First-principles data

compound; symmetry; case; theory; remark; result; measured
cubic Ni4TiPbO8; F-43m; -; hybrid DFT (HSE06); not the ground state; maximum site-projected spin moment 1.677 μ_B; -
Co2AlO4 spinel; -; -; DFT (LDA); -; maximum site-projected spin moment 2.718 μ_B; -
hexagonal MnSe; P63/mmc; under biaxial strain of +0.5% in the (10-10) plane; DFT-PBEsol; -; "maximum site-projected spin moment 3.863 μ_B; elastic strain energy 0.255 meV atom⁻¹; average in-plane stress (tensile positive) 0.591 GPa"; -
orthorhombic MnSeO4; Cmcm; spin-polarized, FM; DFT (r2SCAN); -; maximum site-projected spin moment 4.556 μ_B; MnSeO4 (α, NiSO4 type, Cmcm): ordered moment 4.76 μB (for Mn, 5 K, neutron diffraction)